DFT results

According to r²SCAN, Mg<sub>5</sub>ZnO<sub>6</sub> (magnesium zinc oxide) [C2/m, #12] has an isochoric specific heat at 298 K of 0.797 J/(g K).
At the r²SCAN level, SrCaZnN<sub>2</sub> (strontium calcium zinc nitride) [I4mm, #107] shows an isochoric specific heat at 298 K of 0.480 J/(g K).
At the r²SCAN level, hafnium oxide (HfO<sub>2</sub>) [P4<sub>2</sub>/nmc, #137] shows an isochoric specific heat at 298 K of 0.269 J/(g K).
According to r²SCAN+U+rVV10, C<sub>4</sub>H<sub>20</sub>MnN<sub>2</sub>O<sub>10</sub>S<sub>2</sub> [P-1, #2] has an isochoric specific heat at 298 K of 1.06 J/(g K).
According to r²SCAN, Ti2Ni2InSb [I-42d] has an isochoric specific heat at 298 K of 0.307 J/(g K).
At the r²SCAN level, MgZr(BO<sub>3</sub>)<sub>2</sub> [R-3, #148] shows an isochoric specific heat at 298 K of 0.667 J/(g K).
According to r²SCAN, ZrPN3 [C2/c] has an isochoric specific heat at 298 K of 0.475 J/(g K).
At the r²SCAN level, SrZnZr<sub>2</sub>N<sub>4</sub> (strontium zinc zirconium nitride) [Cmcm, #63] shows an isochoric specific heat at 298 K of 0.406 J/(g K).